Calculated properties

formula & space group & system & functional & result \\
\hline
cubic boron antimonide & - & - & r2SCAN+rVV10 & crystallographic density D$_x$ 6.14 g cm⁻³; E$_{coh}$ 4.25 eV atom⁻¹ \\
Sc5Ti4N7 & C2/m & - & r²SCAN & formation enthalpy -1.9 eV atom⁻¹ \\
AgO$_3$Pa & #167 & - & HSE06 & calculated lowest direct bandgap 4.02 eV; calculated band gap with SOC 3.76 eV \\
Au$_6$CuGa$_2$ & #189 & (10$\bar{1}$1) slab, slab: large & RPBE & DFT-RPBE CO adsorption energy -0.32 eV \\
Al$_3$Ge$_2$LiNa$_6$O$_{12}$ & #10 & - & HSE06 & calculated lowest direct bandgap 5.52 eV; calculated band gap with SOC 5.45 eV \\
As$_2$SrZn$_2$ & #164 & - & r²SCAN & formation enthalpy -0.8 eV atom⁻¹ \\
N$_2$SrZr & #194 & - & r²SCAN & bulk modulus 160 GPa \\
Ca$_7$F$_{48}$Ge$_8$Sn & #146 & - & r²SCAN & formation enthalpy -3.2 eV atom⁻¹ \\